Calculated properties

r2SCAN meta-GGA predicts that oxygen interstitial in low-density a-InGaZnO₄ with a density of 4.75 g cm⁻³ (site relaxing to an O–O peroxide dimer in the 0 charge state, with two Ga neighbors at 1.90 and 1.95 Å on one end, Zn at 2.07 Å and In at 2.33 Å on the other) (remark: a learned potential made the glass; not checked against measurements, and a related check on crystals missed; the RPA puts such levels lower in energy; one site in one model) has a (0/-2) level's depth below the conduction band minimum of 0.87 eV.